Computed values

| formula | space group | system | functional | remark | result |
|---|---|---|---|---|---|
| trigonal ZrSnC2 | P3m1, no. 156 | neutral tin vacancy (V_Sn) (site 3 of 4), calculated in a cell of 48 atoms | DFT-PBE | doubtful: the moment doesn't fit the electron count, so bands are partly filled on this k-mesh | total magnetic moment per cell 0.515 μ_B; maximum atom-resolved spin moment 0.468 μ_B |
| triclinic SiO2 | P1, no. 1 | gallium atom occupying a silicon lattice site (Ga_Si) (site 2 of 4), substitution level 1/8 | DFT-PBEsol | - | total magnetic moment per cell 1 μ_B; maximum atom-resolved spin moment 0.180 μ_B |
| orthorhombic CdZnSnO4 | Pmc21, no. 26 | nitrogen atom occupying an oxygen lattice site (N_O) (site 1 of 4), with 12.5% nitrogen | DFT-PBE | doubtful: the k-mesh, or the interpolation on it, may be too coarse | total magnetic moment per cell 1.029 μ_B |
| Suzuki phase Na6MnCl8 | - | neutral chlorine vacancy (V_Cl) (6-fold site), calculated in a cell of 30 atoms | DFT-r2SCAN | - | total magnetic moment per cell 9 μ_B; maximum atom-resolved spin moment 4.436 μ_B |
| rhombohedral In2PAs | R3m, no. 160 | silicon atom occupying an indium lattice site (Si_In) (next to 4 As), with 25% silicon | DFT (LDA) | doubtful | total magnetic moment per cell 0.001 μ_B; maximum atom-resolved spin moment 0.001 μ_B |
| monoclinic In2GaAs2Sb | Cm, no. 8 | neutral gallium vacancy (V_Ga), calculated in a cell of 30 atoms | DFT-PBE | doubtful | total magnetic moment per cell 0.252 μ_B; maximum atom-resolved spin moment 0.044 μ_B |
| orthorhombic C | Fmmm, no. 69 | neutral interstitial carbon (C_i), calculated in a cell of 24 atoms | SCC-DFTB+LJ (tight binding) | - | total magnetic moment per cell 0.000 μ_B; maximum atom-resolved spin moment 0.000 μ_B |
| Ga2AlN2P | Cm | Sn substituting for P (site 1 of 2), 1 in 6 | SCAN | doubtful | total magnetic moment per cell 0.407 μ_B; maximum atom-resolved spin moment 0.057 μ_B |
| thortveitite-type In2Ge2O7 | C2/m, no. 12 | nitrogen atom occupying an oxygen lattice site (N_O) (site 2 of 3), with 14.3% nitrogen | DFT (LDA) | - | total magnetic moment per cell 1 μ_B; maximum atom-resolved spin moment 0.541 μ_B |
| wurtzite GeC | P63mc | neutral C vacancy, 48-atom cell | r2SCAN+D3(BJ)-ATM | - | total magnetic moment per cell 2 μ_B; maximum atom-resolved spin moment 0.121 μ_B |
| La2Si2O7 | P21/m | Bi substituting for Si (site 2 of 2), 12.5% Bi | vdW-DF-cx | - | total magnetic moment per cell 1 μ_B; maximum atom-resolved spin moment 0.276 μ_B |
| InGa3Se2S2 | P3m1 | Pb substituting for In, 1 in 4 | DFT (LDA) | doubtful: the moment doesn't fit the electron count, so bands are partly filled on this k-mesh | total magnetic moment per cell 0.687 μ_B; maximum atom-resolved spin moment 0.210 μ_B |
| fluorite CaF2 | - | sulfur atom occupying a fluorine lattice site (S_F), substitution level 1/16 | mBJ | - | total magnetic moment per cell 1 μ_B; maximum atom-resolved spin moment 0.700 μ_B |
| rhombohedral Li2TaSbO6 | R3, no. 146 | neutral lithium vacancy (V_Li) (site 1 of 2), calculated in a cell of 40 atoms | DFT (LDA) | - | total magnetic moment per cell 0.999 μ_B; maximum atom-resolved spin moment 0.116 μ_B |
| w-BN | P63mc, no. 186 | neutral nitrogen vacancy (V_N), calculated in a cell of 36 atoms | DFT-PBEsol | - | total magnetic moment per cell 0.969 μ_B; maximum atom-resolved spin moment 0.154 μ_B |
| stannite-type Cu2FeSnSe4 | - | neutral tin vacancy (V_Sn), calculated in a cell of 32 atoms | DFT-HSE06 | doubtful | total magnetic moment per cell 0.054 μ_B |
| zinc blende GaP | F-43m, no. 216 | neutral antisite gallium on the phosphorus sublattice (Ga_P), calculated in a cell of 32 atoms | PBE+D3(BJ) | doubtful: the moment doesn't fit the electron count, so bands are partly filled on this k-mesh | total magnetic moment per cell 0.884 μ_B; maximum atom-resolved spin moment 0.142 μ_B |
| BaSeS | Cc | As substituting for S, 1 in 8 | optB88-vdW | - | total magnetic moment per cell 1 μ_B; maximum atom-resolved spin moment 0.479 μ_B |
| rhombohedral MgCdSnSiO6 | R3, no. 146 | neutral magnesium vacancy (V_Mg), calculated in a cell of 70 atoms | WC | - | total magnetic moment per cell 1.998 μ_B; maximum atom-resolved spin moment 0.113 μ_B |
| GeSb2Te4 | - | lead atom occupying an antimony lattice site (Pb_Sb) (site 2 of 2) in a sheet, with 12.5% lead | DFT-PBEsol | doubtful | total magnetic moment per cell 0.437 μ_B; maximum atom-resolved spin moment 0.034 μ_B |
| trigonal In4Se3S | P3m1, no. 156 | arsenic atom occupying a selenium lattice site (As_Se) (site 1 of 3), substitution level 1/12 | r2SCAN+D3(BJ) | doubtful: the moment doesn't fit the electron count, so bands are partly filled on this k-mesh | total magnetic moment per cell 0.556 μ_B; maximum atom-resolved spin moment 0.073 μ_B |
| BiSb3Se2Te4 | Cm | neutral Se-on-Sb antisite (site 3 of 3), 30-atom cell | PBE+D3(BJ) | doubtful | total magnetic moment per cell 0.101 μ_B; maximum atom-resolved spin moment 0.020 μ_B |
| trigonal Sn3S2Se4 | P3m1, no. 156 | chlorine atom occupying a sulfur lattice site (Cl_S) (site 2 of 2), with 25% chlorine | RPBE+D3(BJ) | doubtful | total magnetic moment per cell 0.277 μ_B; maximum atom-resolved spin moment 0.113 μ_B |
| rhombohedral In2ScGaO6 | R3, no. 146 | mercury atom occupying an indium lattice site (Hg_In) (site 2 of 2), substitution level 1/8 | DFT (LDA) | doubtful: a missing or small moment may come from starting with too little spin, or none | total magnetic moment per cell 0.000 μ_B; maximum atom-resolved spin moment 0.000 μ_B |
| rhombohedral CdZnTe2 | R3m, no. 160 | neutral cadmium vacancy (V_Cd), calculated in a cell of 28 atoms | DFT-PBE | doubtful | total magnetic moment per cell 0.459 μ_B; maximum atom-resolved spin moment 0.038 μ_B |
| tetragonal Mg4AlNbO8 | I-4, no. 82 | neutral magnesium vacancy (V_Mg), calculated in a cell of 28 atoms | DFT-PBE | - | total magnetic moment per cell 2 μ_B; maximum atom-resolved spin moment 0.592 μ_B |
| trigonal HfSnPtSe6 | P3m1, no. 156 | neutral antisite tin on the selenium sublattice (Sn_Se) (site 5 of 6), calculated in a cell of 36 atoms | r2SCAN+D3(BJ) | doubtful | total magnetic moment per cell 0.216 μ_B; maximum atom-resolved spin moment 0.012 μ_B |
| orthorhombic AlPb2TaO6 | Pmm2, no. 25 | neutral oxygen vacancy (V_O) (site 2 of 5), calculated in a cell of 40 atoms | DFT-PBE | doubtful | total magnetic moment per cell 0.205 μ_B; maximum atom-resolved spin moment 0.032 μ_B |
| MgZn5O6 | R3 | neutral Zn vacancy (site 3 of 3), 24-atom cell | DFT-PBEsol | doubtful: the moment doesn't fit the electron count, so bands are partly filled on this k-mesh | total magnetic moment per cell 1.101 μ_B; maximum atom-resolved spin moment 0.255 μ_B |
| rhombohedral NiBrI | R3m, no. 160 | neutral hydrogen at an interstitial site (H_i), calculated in a cell of 24 atoms | PBE+D3(BJ) | - | total magnetic moment per cell 0.996 μ_B; maximum atom-resolved spin moment 1.259 μ_B |
| cubic Ca6N2SbAs | Fm-3m, no. 225 | neutral interstitial calcium (Ca_i), calculated in a cell of 30 atoms | DFT-PBE | doubtful: the moment doesn't fit the electron count, so bands are partly filled on this k-mesh | total magnetic moment per cell 0.732 μ_B; maximum atom-resolved spin moment 0.060 μ_B |
| trigonal Cd2HgSeTe2 | P3m1, no. 156 | manganese atom occupying a cadmium lattice site (Mn_Cd) (next to 1 Se and 3 Te), substitution level 1/8 | DFT (LDA) | doubtful: the moment doesn't fit the electron count, so bands are partly filled on this k-mesh | total magnetic moment per cell 4.889 μ_B; maximum atom-resolved spin moment 4.610 μ_B |